Calculated properties

Calculations on an O atom (bonded to 1 In, 1 Ga and 2 Zn; 3.30 Å from the defect) at interstitial H (charge -1; as H on metal; nearest metals Ga at 1.7 Å, Zn at 1.8 Å, Zn at 2.6 Å, In at 3.0 Å and Ga at 3.1 Å) in InGaZnO4 quenched into the amorphous state at 270 K ps⁻¹ with HSE06 on r2SCAN geometries (remark: such values missed their lab check; a learned potential made the glass; usually not the lowest form at this charge) yield a ¹⁷O quadrupolar coupling constant C_Q of -1.99 MHz.